Computed values

Sc₂Se₂S in C2/m
functional: r2SCAN
electrons per atom (filled shells, Sc 3d): 1.6
electrons per atom (filled shells, Se 4p): 4.8
band centre from the valence band top (filled shells, Se 4p): -2.38 eV
electrons per atom (filled shells, S 3p): 4.8
band centre from the valence band top (filled shells, S 3p): -2.07 eV

Ca₃Rh₂P₂ in Pbcm
functional: r2SCAN
electrons per atom (filled shells, Rh 4d): 8.7
band centre from the Fermi level (filled shells, Rh 4d): -2.79 eV
electrons per atom (filled shells, P 3p): 4.3
band centre from the Fermi level (filled shells, P 3p): -3.77 eV

TlPHSe₃ in C2/m
functional: r²SCAN+rVV10
electrons per atom (filled shells, Se 4p): 4.4
band centre from the valence band top (filled shells, Se 4p): -2.52 eV

GdY₃(PO₄)₄ in Cm
functional: r2SCAN
electrons per atom (filled shells, P 3p): 1.0
band centre from the valence band top (filled shells, P 3p): -5.02 eV
electrons per atom (filled shells, O 2p): 5.0
band centre from the valence band top (filled shells, O 2p): -2.59 eV

ScTiP in Pnma
functional: r2SCAN
electrons per atom (filled shells, Sc 3d): 2.0
band centre from the Fermi level (filled shells, Sc 3d): -1.85 eV
electrons per atom (filled shells, Ti 3d): 3.0
band centre from the Fermi level (filled shells, Ti 3d): -1.67 eV
electrons per atom (filled shells, P 3p): 4.0
band centre from the Fermi level (filled shells, P 3p): -3.96 eV

MnPd₄In₃ in P4/mmm
functional: r2SCAN
electrons per atom (filled shells, In 5p): 2.2
band centre from the Fermi level (filled shells, In 5p): -3.72 eV

SrNbP in P4/nmm
functional: r²SCAN+rVV10
electrons per atom (filled shells, Nb 4d): 4.4
band centre from the Fermi level (filled shells, Nb 4d): -2.39 eV
electrons per atom (filled shells, P 3p): 4.1
band centre from the Fermi level (filled shells, P 3p): -3.54 eV

Zn₂Ga₅Al₄ in P1̄
functional: r2SCAN
electrons per atom (filled shells, Al 3p): 2.1
band centre from the Fermi level (filled shells, Al 3p): -4.75 eV

Cs₄P₂Se₆·4H₂O in Pnnm
functional: r2SCAN
electrons per atom (filled shells, O 2p): 5.0
band centre from the valence band top (filled shells, O 2p): -5.43 eV
electrons per atom (filled shells, Se 4p): 4.6
band centre from the valence band top (filled shells, Se 4p): -1.58 eV

La₂Rh₂Ir₅ in R3̄m
functional: r2SCAN
electrons per atom (filled shells, La 5d): 2.2
band centre from the Fermi level (filled shells, La 5d): -2.88 eV
electrons per atom (filled shells, La 4f): 0.2
band centre from the Fermi level (filled shells, La 4f): -1.86 eV
electrons per atom (filled shells, Rh 4d): 8.2
band centre from the Fermi level (filled shells, Rh 4d): -2.53 eV

monazite-type PrVO₄
functional: r2SCAN
electrons per atom (filled shells, Pr 5d): 1.1
band centre from the valence band top (filled shells, Pr 5d): -2.58 eV
electrons per atom (filled shells, V 3d): 2.9
band centre from the valence band top (filled shells, V 3d): -2.99 eV
electrons per atom (filled shells, O 2p): 4.8
band centre from the valence band top (filled shells, O 2p): -1.91 eV

LiAcNH in P4/nmm
functional: r2SCAN
electrons per atom (filled shells, Ac 6d): 1.6
band centre from the valence band top (filled shells, Ac 6d): -2.26 eV
electrons per atom (filled shells, Ac 5f): 0.5
band centre from the valence band top (filled shells, Ac 5f): -2.18 eV
electrons per atom (filled shells, N 2p): 4.0
band centre from the valence band top (filled shells, N 2p): -1.32 eV

Ag₄AuGa₃ in I4/mmm
functional: r2SCAN
electrons per atom (filled shells, Ga 4p): 2.4
band centre from the Fermi level (filled shells, Ga 4p): -3.80 eV

Pd₁₅GaBi₄ in P4/mmm
functional: r2SCAN
electrons per atom (filled shells, Bi 6s): 1.7
band centre from the Fermi level (filled shells, Bi 6s): -11.53 eV
electrons per atom (filled shells, Bi 6p): 2.9
band centre from the Fermi level (filled shells, Bi 6p): -4.78 eV

C₁₈H₁₂MnN₂O₄ in P1̄
functional: r²SCAN+rVV10
electrons per atom (filled shells, C 2p): 2.5
band centre from the valence band top (filled shells, C 2p): -6.08 eV
electrons per atom (filled shells, O 2p): 4.7
band centre from the valence band top (filled shells, O 2p): -4.63 eV

Sr₂YMnS₅ in Cmc2₁
functional: r2SCAN
electrons per atom (filled shells, Y 4d): 1.8
electrons per atom (filled shells, Mn 3d): 5.3
band centre from the valence band top (filled shells, Mn 3d): -2.80 eV
electrons per atom (filled shells, S 3p): 5.0
band centre from the valence band top (filled shells, S 3p): -2.24 eV

CuBr₃ in P1̄
functional: r²SCAN+rVV10
electrons per atom (filled shells, Cu 3d): 9.5
band centre from the Fermi level (filled shells, Cu 3d): -2.70 eV
electrons per atom (filled shells, Br 4p): 5.3
band centre from the Fermi level (filled shells, Br 4p): -2.53 eV

Hg(AsF₆)Br in P1
functional: r²SCAN+rVV10
electrons per atom (filled shells, Hg 5d): 9.9
band centre from the valence band top (filled shells, Hg 5d): -4.92 eV
electrons per atom (filled shells, As 4s): 0.6
band centre from the valence band top (filled shells, As 4s): -10.05 eV
electrons per atom (filled shells, As 4p): 0.9
band centre from the valence band top (filled shells, As 4p): -6.31 eV

Co(N₂H₅)₂(SO₄)₂ in P1̄
functional: r²SCAN+U+rVV10
electrons per atom (filled shells, S 3p): 1.2
band centre from the valence band top (filled shells, S 3p): -6.59 eV
electrons per atom (filled shells, O 2p): 4.9
band centre from the valence band top (filled shells, O 2p): -3.39 eV

Sc₅MgRh₄ in P4/mmm
functional: r2SCAN
electrons per atom (filled shells, Sc 3d): 1.8
band centre from the Fermi level (filled shells, Sc 3d): -2.47 eV
electrons per atom (filled shells, Rh 4d): 8.4
band centre from the Fermi level (filled shells, Rh 4d): -3.02 eV

MgPd₄Ga₃ in R3
functional: r2SCAN
electrons per atom (filled shells, Pd 4d): 9.4
band centre from the Fermi level (filled shells, Pd 4d): -3.37 eV
electrons per atom (filled shells, Ga 4s): 1.2
band centre from the Fermi level (filled shells, Ga 4s): -6.80 eV
electrons per atom (filled shells, Ga 4p): 2.2
band centre from the Fermi level (filled shells, Ga 4p): -3.64 eV

Ca₂Sn₂S₅ in Cmc2₁
functional: r²SCAN+rVV10
electrons per atom (filled shells, Sn 5s): 1.5
band centre from the valence band top (filled shells, Sn 5s): -6.57 eV
electrons per atom (filled shells, Sn 5p): 1.9
electrons per atom (filled shells, S 3p): 4.9
band centre from the valence band top (filled shells, S 3p): -2.43 eV

NpPu4O10 in I4/m
functional: r²SCAN+U
electrons per atom (filled shells, Pu 5f): 4.7
band centre from the valence band top (filled shells, Pu 5f): -1.80 eV
electrons per atom (filled shells, O 2p): 4.7
band centre from the valence band top (filled shells, O 2p): -3.15 eV

ScMgB in R3̄m
functional: r2SCAN
electrons per atom (filled shells, Sc 3d): 1.9
band centre from the Fermi level (filled shells, Sc 3d): -1.66 eV
electrons per atom (filled shells, B 2p): 2.6
band centre from the Fermi level (filled shells, B 2p): -3.87 eV